First-principles data

Crystal & Symmetry & Case & Theory & Remark & Result \\
\hline
hafnon (HfSiO4) & - & substitutional nitrogen impurity at the oxygen site (N(O)), charge 0, spin 1/2, about Cs symmetry, nucleus: O with 1 Si at 1.63 Å and 2 Hf at 2.11 to 2.26 Å, 3.04 Å from the atom with the most spin, mean of 2 alike & PBEsol on HSE06 geometries & - & Fermi contact hyperfine coupling a_iso of ¹⁷O -1.28 MHz; electron–nuclear dipolar coupling constant T for ¹⁷O (A∥ = A_iso + 2T) -2.01 MHz; ¹⁷O NQCC -2.47 MHz; local spin population from Voronoi analysis 0.012 electrons \\
c-Si & - & substitutional aluminum impurity adjacent to a lattice vacancy (Al(Si)–v(Si)), charge -2, spin 1/2, about C2h symmetry, nucleus: Al with 6 Si at 2.70 to 2.74 Å, part of the defect, 2.73 Å from the atom with the most spin & PBEsol on HSE06 geometries & - & ²⁷Al nuclear quadrupole coupling constant (NQCC) 2.04 MHz; local spin population from Voronoi analysis 0.031 electrons \\
gas-phase reaction e + WO2I → WOI + O⁺ + 2e & - & - & PBE0-D3(BJ)//ωB97X-D3(BJ) & not checked against measurements & thermochemical reaction threshold ΔE(0 K) 20.75 eV \\
amorphous 4:2:3 indium-gallium-zinc oxide & - & O atom (bonded to 3 In and 1 Zn; 2.51 Å from the defect) at interstitial H (charge -1; as H on metal; nearest metals Zn at 1.6 Å, In at 2.1 Å, In at 2.9 Å, In at 3.0 Å and In at 3.1 Å) & HSE06 on r2SCAN geometries & such values missed their lab check; a learned potential made the glass; usually not the lowest form at this charge & ¹⁷O C_Q -3.82 MHz \\
α-quartz SiO2 & P3221 & interstitial Cr & HSE06 & a lower state may be missing; less sure for a partly filled d or f shell; the host's gap may be too narrow; this method missed its lab check & (+1/+2) double donor level above the valence band 3.90 eV; (+1/+2) double donor level below the conduction band 3.93 eV; (0/+1) donor level above the valence band 6.04 eV; donor ionization energy (0/+1) 1.78 eV \\
reaction CH3C(CH2)C(CH2)(CH3)O* → dmbd* + O* on Ru(10-11) & - & dmbd: 2,3-dimethylbutadiene & harmonic transition-state theory on optB88-vdW//rev-vdW-DF2 & the same calculation in rev-vdW-DF2 missed its lab check on barriers & log10(k_f/s⁻¹) at 200 °C 9.0; log10(k_f/s⁻¹) at 300 °C 9.8; log10(k_f/s⁻¹) at 400 °C 10.3; log10 of the reverse reaction rate per site in s⁻¹ at unit coverages and 300 °C -0.8 \\
H-covered Si(001)-2×1 & - & reaction PH3(g) + H* → PH2* + H2(g) (exchange with a surface group; the two bonds swap partners) at a surface Ge atom next to Ge, 2.36 nm² cell & r2SCAN+rVV10 & not checked against measurements & reactant adsorption energy (negative if bound) -0.19 eV; energy of reaction between isolated reactants and isolated products -0.31 eV; pre-desorption reaction energy, from separated reactants to adsorbed products -0.34 eV; E_des (product) 0.03 eV \\
clean (110) surface of molybdenum & - & reaction BuCHCH2 → C6H11* + H* (by C-H scission; BuCHCH2 = 1-hexene), 1.12 nm² cell & r2SCAN+rVV10 & - & partial charge of the reacting Mo atom at the transition state from Bader analysis 0.28 e; partial charge of the reacting C atom at the transition state from Bader analysis -0.51 e; partial charge of the reacting H atom at the transition state from Bader analysis -0.18 e \\
amorphous hydrogenated silicon nitride (SiN:H) with 20 atomic percent hydrogen (simulation cell Si44N62H26) & - & reaction Si-N + H2S → Si-SH + H-N of one molecule with one Si-N bond, at one 1.75 Å bond picked as typical, with the attacked Si bonded to 4 N, and the leaving N to 3 Si at angles of 112° and 124° to the bond & r2SCAN+rVV10 & the glass is a bond-switching model & zero-point energy correction to the pre-reaction complex energy (relative to the free gas and the empty glass) 0.15 eV \\
gas-phase dissociative ionization e⁻ + GaCl2(NMe2) → GaCl2 + NMe2⁺ + 2 e⁻ & - & - & PBE0-D3(BJ)//ωB97X-D3(BJ) & not checked against measurements; a ground state's spin is unsure; the ion is taken intact, though it has a lower isomer & thermochemical reaction threshold ΔE(0 K) 11.69 eV \\
gaseous InH2Cl & - & name: chlorodihydridoindium & ωB97M-V without VV10//ωB97X-D3(BJ) & not checked against measurements & orientationally averaged static electronic polarizability 7.69 Å³ \\
aqueous cleavage of the In-O bond of In(OH)2(H2O)-OGa(OH)2(H2O) (a cluster model of an oxide of In, Ga, Zn or Sn, such as IGZO or ITO) by H3PO4 & - & 3 further explicit waters, etchant at 1 mol/L, a path on which the metal first binds the new group & B3LYP-D4/C-PCM & this method missed its lab check; the metal has fewer neighbors than in many solids, so may react far more easily than its film; the metal may hold too few waters; ωB97M-V's barriers on metals are below measured ones; forms with a further bridge, which can be much lower, were left out & Gibbs free energy rise ΔG (25 °C, between the two barrier-defining points of ωB97M-V) 44.9 kJ mol⁻¹ \\
low-density non-crystalline InGaZnO4 (mass density 5.24 g/cm³) & - & Ga atom (bonded to 4 O at 1.83 to 1.91 Å), defect-free, quenched sample 1 & r2SCAN & such values missed their lab check; a learned potential made the glass & C_Q(⁷¹Ga) -11.2 MHz; EFG asymmetry parameter η 0.83 \\
gaseous ZnEt(OiPr)⁺ & - & doublet, cation of: ethyl(isopropoxo)zinc & ωB97X-D3(BJ) & - & zero-point energy 4.391 eV \\
boron-doped 4H-SiC (P6_3mc) containing 1.0×10²¹ cm⁻³ of substitutional B_C (2.08% of that sublattice) & - & periodic array of neutral dopants, site beside 4 Si (quasi-cubic), at the undoped r2SCAN lattice, site symmetry 3m, no spin-orbit coupling & HSE06 on r2SCAN geometries & not checked against measurements; another form is close in energy, and other methods may prefer it; its carriers are neither clearly free nor bound & E_C(doped) − E_C(undoped) with the host cores aligned 0.064 eV; conduction-band-edge spectral weight after doping 99 %; CBM weight on B 0.5 %; exchange splitting of the conduction band minimum (minority minus majority spin) 0.008 eV \\
rutile GeO2 & - & missing germanium atom adjacent to a missing oxygen atom (v(Ge)–v(O)), charge -1, spin 1/2, about Cs symmetry, nucleus: Ge with 6 O at 1.75 to 1.99 Å, 4.3 Å from the atom with the most spin & r2SCAN on HSE06 geometries & the isotropic part lacks core polarization & isotropic hyperfine coupling A_iso of the ⁷³Ge nucleus 1.79 MHz; b(⁷³Ge) (hyperfine tensor with A∥ = a + 2b) 0.01 MHz \\